formula; symmetry; system; theory; density of states within about 0.2 eV of the Fermi energy [states/eV per atom]
As1 Co1 Pd1 (010) surface; Pnma; d_slab = 7.4 Å; DFT-PBE; 0.728